{"compound": "tetragonal Bi2MgSi", "space_group": "P4/mmm, tetragonal", "method": "PBEsol", "formation energy [eV per atom]": 0.2}
{"compound": "tetragonal CdCuO2 (cadmium copper oxide)", "space_group": "I-42d, tetragonal", "method": "r2SCAN", "formation energy [eV per atom]": -0.8}
{"compound": "tetragonal TiWN (titanium tungsten nitride)", "space_group": "P4/nmm, tetragonal", "method": "rMS-RPBEl", "formation energy [eV per atom]": -0.9}
{"compound": "CsZnBiBr6", "space_group": "P-31c", "method": "HSE06", "formation energy [eV per atom]": -1.2}
{"compound": "tetragonal NbNiSi (niobium nickel silicide)", "space_group": "P4/nmm, tetragonal", "method": "r2SCAN", "formation energy [eV per atom]": -0.7}
{"compound": "TeSe2", "space_group": "C2", "method": "optB88-vdW", "formation energy [eV per atom]": 0.0}
{"compound": "orthorhombic AsHg2Sb3Sn2", "space_group": "Amm2, orthorhombic", "method": "SevenNet-l3i5 (machine-learned potential)", "formation energy [eV per atom]": 0.0}
{"compound": "hexagonal SeTeZr", "space_group": "P6_3mc, hexagonal", "method": "rev-vdW-DF2", "formation energy [eV per atom]": -1.1}
{"compound": "orthorhombic O2SeSr4Te", "space_group": "Amm2, orthorhombic", "method": "r2SCAN+rVV10", "remark": "doubtful: it includes the strain energy of another functional's geometry", "formation energy [eV per atom]": -2.5}
{"compound": "tetragonal Co-Ni-Ag-Al compound CoNiAgAl3", "space_group": "I4/mmm, tetragonal", "system": "ordering with I4/mmm symmetry, 80% of pairs unlike", "method": "HSE06", "remark": "doubtful: it includes the strain energy of another functional's geometry", "formation energy [eV per atom]": -0.4}
{"compound": "tetragonal Cu2MgCl4 (copper magnesium chloride)", "space_group": "I-42m, tetragonal", "method": "LDA", "remark": "doubtful: it includes the strain energy of another functional's geometry", "formation energy [eV per atom]": -1.1}
{"compound": "Sn3GeTe4", "space_group": "P2/c", "method": "r2SCAN", "formation energy [eV per atom]": -0.2}
{"compound": "tetragonal Ba2GePt4Sb3", "space_group": "P-4m2, tetragonal", "method": "r2SCAN", "formation energy [eV per atom]": -0.9}
{"compound": "rhombohedral BeHg3STe3", "space_group": "R3m, rhombohedral", "method": "SevenNet-0 (machine-learned potential)", "formation energy [eV per atom]": -0.2}
{"compound": "tetragonal Mg-Pt-Zn compound MgPt4Zn3", "space_group": "I4/mmm, tetragonal", "method": "LDA", "remark": "doubtful: it includes the strain energy of another functional's geometry", "formation energy [eV per atom]": -0.7}
{"compound": "monoclinic CdGeMg2Se4", "space_group": "Cm, monoclinic", "method": "SevenNet-l3i5 (machine-learned potential)", "remark": "doubtful: it includes the strain energy of another functional's geometry", "formation energy [eV per atom]": -0.8}